First-principles data

rev-vdW-DF2 gives the reaction Ru(acac)2(CO)2* → Ru(acac)(CO)2* + acac* on Ru(0001) precovered with 5.7 NH per nm² (1.59 nm² cell, acac: acetylacetonate) (remark: this method missed its lab check on clean surfaces' barriers; DFT didn't follow the whole path) an E_a from the adsorbed reactant of 0.76 eV. optB88-vdW//rev-vdW-DF2 predicts that the reaction CHCHCCHCH* → CHCHCCH* + CH* on Mo(110) (remark: the same calculation in rev-vdW-DF2 missed its lab check) has an E_a from the adsorbed reactant of 0.67 eV. optB88-vdW//rev-vdW-DF2 gives decomposition of surface-bound Rh(cyclo-CCHCHCHCH) to adsorbed Rh and adsorbed cyclo-CCHCHCHCH on rhodium (111) (remark: the same calculation in rev-vdW-DF2 missed its lab check) an E_a from the adsorbed reactant of 0.87 eV. RPBE//rev-vdW-DF2 predicts that cleavage of HCO* into CH* and O* on Ir(111) with 5.8 CH per nm² preadsorbed (simulation cell of 1.03 nm² in the surface plane) (remark: the barrier may be too high, as the path starts above the reactants' lowest state) has an E_a from the adsorbed reactant of 1.95 eV, a transition-state energy relative to the separately adsorbed products of 1.59 eV and a change in transition-state energy from the clean surface, with both energies relative to the gas of 0.84 eV. optB88-vdW//rev-vdW-DF2 predicts that Mo(OH)Cl₄* → MoCl₄* + OH* on the Si-terminated (101̄1) surface of hexagonal MoSi₂ (remark: the same calculation in rev-vdW-DF2 missed its lab check; the surface itself rearranges) has an E_a from the adsorbed reactant of 0.74 eV. RPBE//rev-vdW-DF2 gives the reaction Ta(NH)Br* → TaNBr* + H* on N-terminated ε-TaN(10-11) an E_a from the adsorbed reactant of 0.97 eV.